- α-cristobalite SiO<sub>2</sub>(101) surface with 4.9 single silanol groups per nm², band of the O-H stretch of hydrogen-bonded OH bonded to Si (the higher in wavenumber of 2 such; one mode per cell) at the reacting site after the step O-H* + SiMe2(NMe2)2 → O-SiMe(NMe2)2* + CH4, 1.6 nm² supercell: r²SCAN+rVV10 (remark: not checked against measurements; the product may have lower forms) integrated IR absorption intensity per cell, polarised along the surface normal 1.1 km/mol
- H-terminated Si(110) (apart from the reaction site), band of the scissor of SiH2 bonded to C and Si (one mode per cell) at the reacting site before the step SiH2CH3* → SiH* + CH4(g) (at two bonded surface atoms (Si-SiH2CH3 and Si-H)), 1.3 nm² supercell: r²SCAN+rVV10 (remark: not checked against measurements; this method's intensities are noisy on Si and Ge, and weak ones by twofold or more) integrated IR absorption intensity per cell, polarised along the surface normal 0.0 km/mol